Simulation summary

a freestanding (101)-oriented tetragonal Hf0.5Zr0.5O2 (P42/nmc) thin film with a thickness of 6 cation layers (indexed on a 3.6 × 3.6 × 5.2 Å cell, Hf and Zr in alternate planes, bare, doped with 1 Sr for Hf and 1 O vacancy per 45 Å² cell, dopants in the second cation layer) was studied in one-shot HSE06 on r2SCAN+rVV10 orbitals and geometries (remark: the same calculation in r2SCAN+rVV10 missed its lab check; the doped film is only metastable; the doped film is only metastable with the dopants in the middle), where its segregation energy from the film's middle (negative if favorable) equals -2.159 eV per Sr.